## hexagonal Pd₆Ge₂Si (P6̄, #174)
rSCAN results
average DOS within approximately ±0.2 eV of the Fermi level: 0.204 states/eV per atom

## Cu2MgSiO4 (P-3m1)
optB88-vdW results
remark: doubtful
average DOS within approximately ±0.2 eV of the Fermi level: 0.301 states/eV per atom

## orthorhombic Nb₃MoN₄ (Pmm2, #25), [010] axis strained uniaxially by +1.5%
optB88-vdW results
average DOS within approximately ±0.2 eV of the Fermi level: 0.289 states/eV per atom

## δ-Al₃Pd₂
DFT-PBE results
average DOS within approximately ±0.2 eV of the Fermi level: 0.239 states/eV per atom